First-principles data

ωB97M-V//ωB97X-D3(BJ) gives dissociative electron capture by gaseous LaOF to give LaO⁻ and atomic fluorine (remark: not checked against measurements) a thermochemical threshold at 0 K of 5.23 eV.

HSE gives Si dangling bond back-bonded to two N and one O near the Si₄O₅N₂/Si(001) interface (1.9 Å into the amorphous Si4O5N2 from interface 1, total charge 0, reaction: Si-H + NH3 → Si-NH2 + H2) (remark: one path at one site in one model; a route with other bond changes is lower; an end point may not be fully relaxed; more than one step, with one saddle converged; not checked against measurements) a barrier height for the reverse reaction of 2.51 eV.